Computed values

gas-phase dissociative electron attachment e⁻ + InMe2(OSiH3) → InMe(OSiH3) + CH3⁻
functional: CCSD(T)//ωB97X-D3(BJ)
remark: not checked against measurements
thermochemical threshold energy at 0 K: 2.60 eV